Computed values

[r2SCAN+rVV10] HCHO on an a-HfO2 surface with an OH density of 6.7 nm⁻², 0.84 intact molecules per nm² (remark: one small patch, and a learned potential made the glass; at best metastable, as a reacted form is lower in r2SCAN+rVV10; a bond of the surface opens): Bader net charge on the adsorbed molecule or its fragments = -0.16 e, shift in the local vacuum level above the surface upon adsorption = -0.38 eV
[HSE06 on r2SCAN geometries] amorphous In-Zn oxide (In:Zn = 2:1), O atom (neighbours In at 2.07 Å (which has 5 O), In at 2.07 Å (4 O), In at 2.25 Å (5 O); 2.17 Å from the defect) at an O vacancy holding one H (charge 0; as H on metal; the missing O was bonded to 4 In; nearest metals In at 2.0 Å, In at 2.2 Å, In at 2.2 Å, In at 2.7 Å and Zn at 3.6 Å) (remark: not checked against measurements; a learned potential made the glass; it may ionize in a larger cell; this form is never the stable one in HSE06): ¹⁷O isotropic hyperfine coupling constant = -63.0 MHz, smallest-magnitude principal value of the ¹⁷O hyperfine tensor = -48.5 MHz, intermediate-magnitude principal value of the ¹⁷O hyperfine tensor = -49.0 MHz, principal ¹⁷O hyperfine coupling constant of largest magnitude = -91.5 MHz